Simulation summary

Compound & Method & Highest infrared-active longitudinal optical mode frequency [cm^-1] & lab value \\
\hline
cinnabar HgTe & r2SCAN and r2SCAN+rVV10 & 176 & HgTe (F-43m): zone-centre LO phonon = 138 cm⁻¹ (300 K) \\
half-Heusler ErPtSb & r²SCAN & 152 & - \\